{"formula": "parallel bilayer of CdI2-type ZnCl2 on GaS midway between AbbA BcA and AbbA CaB stacking", "case": "registry given bottom first, anions in caps, strained to a shared lattice constant a", "xc": "optB86b-vdW", "remark": "not checked against measurements", "energy relative to AbbA BcA stacking [meV per unit cell]": 11.43, "interlayer spacing between the facing atomic planes [Å]": 3.217, "electrostatic potential step (vacuum above minus below) [mV]": 71.9}